DFT results

Crystal  Space group  System  Functional  Remark  Result
Cu4Zn4Al  I4/mmm  (110) surface, 11.0 Å film  DFT (r2SCAN)  -  γ_surf 1.4 J/m^2
AuCuF6(11-20) surface  R-3  10.6 Å thick film  DFT (r2SCAN)  -  IP 8.9 eV
La2PtCu3  Fmmm  gold substituting for platinum, substituted fraction x = 1/6  hybrid DFT (HSE06)  -  substitutional energy 0.8 eV
Ca2PtPd3Al4  P-4m2  neutral carbon interstitial, vs. pure elements, 30 atoms/cell  hybrid DFT (HSE06)  doubtful: it includes the strain energy of another functional's geometry  E_f 2.4 eV
Cd5S2Se3(100) surface  I-4m2  6.3 Å thick film  SCAN+rVV10  -  IP 5.9 eV
LaPdCuGa  R3m  -  hybrid DFT (HSE06)  doubtful: it includes the strain energy of another functional's geometry  ΔEf -0.7 eV per atom
6H-carborundum  -  copper substituting for silicon (site 1 of 3), substituted fraction x = 1/24  DFT (r2SCAN)  doubtful: the moment doesn't fit the electron count, so bands are partly filled on this k-mesh  net spin magnetic moment per cell 1.625 Bohr magnetons; maximum spin magnetic moment on a single atom 0.327 Bohr magnetons
H4CoO2Br2  C2/m  neutral Co-on-Br antisite, 27-atom cell  DFT (PBEsol)  -  maximum change in position of a host atom 0.125 angstrom
NiAs-type SnCu  P6_3/mmc  nickel substituting for tin, substituted fraction x = 1/16  AM05  -  density of states within about 0.4 eV of the Fermi energy 0.394 states/eV per atom
BaIrPdO6  P312  -  hybrid DFT (HSE06)  doubtful: it includes the strain energy of another functional's geometry  ΔEf -1.1 eV per atom
In4Au3SnBi  P3m1  zinc substituting for indium (site 4 of 4), substituted fraction x = 1/16  DFT (r2SCAN)  -  a 4.642 angstrom; cell length c 11.87 angstrom; ⟨d⟩ from the doped site to its 10 NNs 3.171 angstrom; change in cell volume per atom -0.980 %
Ca2Zn3In  Cm  silver substituting for indium, substituted fraction x = 1/4  DFT (r2SCAN)  -  a 10.67 angstrom; unit-cell edge length b 4.588 angstrom; cell length c 7.385 angstrom; ⟨d⟩ from the doped site to its 10 NNs 3.021 angstrom; change in cell volume per atom -1.122 %